Formula & Space group & Functional & Formation energy [eV per atom] \\
\hline
NaK3ZrSe4 & P-43m & DFT (PBEsol) & -1.02 \\
HfAuAl & P-6m2 & MACE-MPA-0 (machine-learned potential) & -0.56 \\